Simulation summary

With r²SCAN+U+rVV10, we obtain for beta-NiUO4 a calculated bandgap of 1.77 eV.
With r²SCAN, we obtain for tetragonal gold indium selenide (AuInSe2) [I-42m] a crystallographic density Dx of 6.74 g cm⁻³, a formation energy with respect to competing phases of -9 meV/atom and a cohesive energy of 3.19 eV per atom.